Calculated properties

ordered CsSn0.5Ge0.5Cl3 [Pm, #6] by r2SCAN → average nearest-neighbor distance at the 7-coordinate Cs site 3.576 Å